[r2SCAN] tellurium-doped Si3Ge (P-4m2) containing 1.9×10²⁰ cm⁻³ of substitutional Te_Si (0.521% of that sublattice), ordered alloy, periodic array of neutral dopants, site beside 2 Si and 2 Ge, at the undoped r2SCAN lattice, a competing form, moved to the site beside 4 Si, site symmetry -42m (remark: not checked against measurements): energy relative to the preferred form with site symmetry mm2 = 0.24 eV, mean nearest-neighbor distance of Te = 2.662 Å, displacement of Te from the lattice site = 0.00 Å